First-principles data

crystal	case	method	remark	¹¹⁵In C_Q [MHz]
underdense amorphous InGaZnO$_4$ of density 5.53 g/cm³	In atom (bonded to 4 O; to 5 O without the defect; 2.88 Å from the defect) at an O vacancy (charge 0; the missing O was bonded to 3 In and 1 Zn; nearest metals In at 1.7 Å, Zn at 2.0 Å, In at 2.5 Å, In at 2.9 Å and In at 2.9 Å)	HSE06 on r2SCAN geometries	such values missed their lab check, which had only other elements; a learned potential made the glass; the sign means little, as η is near 1	-231